First-principles data

Bi3GaO6 (Cmc21, No. 36)
functional: r2SCAN
average volume per atom: 15 Å3/atom

Ca5DyFeO30Si6Ti5 (P1, No. 1)
functional: r²SCAN+U
average volume per atom: 12 Å3/atom

MoO6Rh2 (P42/mnm, No. 136), (210) slab
functional: r²SCAN+rVV10
surface energy γ: 1.7 J/m²

CaSn7(SCN)8F8 (Cm)
functional: r²SCAN+rVV10
theoretical density: 3.24 g/cm^3
ΔE vs. competing phases: 270 meV atom⁻¹
E_coh per atom: 4.72 eV atom⁻¹